We ran transition-state theory on rev-vdW-DF2//r2SCAN+rVV10 on the reaction SiH(NMe2)3 → Si(NMe2)3* + H* (SiH(NMe2)3 = tris(dimethylamino)silane) at a full inhibitor layer of butanethiol (bound by BuSH → C4H9S* + ½ H2; 6.1 per nm²) on bare Cu(111) slab (cell footprint 1.48 nm², gas pressure set to 10 Pa) (remark: not checked against measurements; a structure isn't fully relaxed; a surface atom is drawn up, over an unknown barrier; from a constrained structure, not a true saddle; its electronic state is in doubt; the final products' energy is unknown; with estimated vibrations) and found that its log10(net TOF / s⁻¹) at 150 °C, without competing reactions is -42.7, its log10(net TOF / s⁻¹) at 250 °C, without competing reactions is -35.0 and its log10(net TOF / s⁻¹) at 350 °C, without competing reactions is -29.7. When the reaction MoO2Cl2 → MoO2Cl* + Cl* at a full inhibitor layer of (dimethylamino)trimethylsilane (bound by SiMe3(NMe2) → SiC3H9* + C2H6N*; 1.1 per nm²) on Ru(0001)-(2×2)-O (0.25 ML, hcp sites) (cell footprint 1.76 nm², gas pressure set to 10 Pa) is calculated with transition-state theory on optB88-vdW//r2SCAN+rVV10 (remark: not checked against measurements; an upper limit; with estimated vibrations), the log10(net TOF / s⁻¹) at 250 °C, without competing reactions is 4.2, the log10(net TOF / s⁻¹) at 400 °C, without competing reactions is 3.9 and the log10(net TOF / s⁻¹) at 550 °C, without competing reactions is 1.0.